Calculated properties

zinc-blende GeSi, carbon on the silicon site (C_Si), ordered cell, neutral defect / PBEsol / C–Ge interatomic distance (4 closest Ge neighbours) 2.11 Å / C–Ge bond-stretching force constant (4 nearest Ge neighbours) 5.1 eV/Å²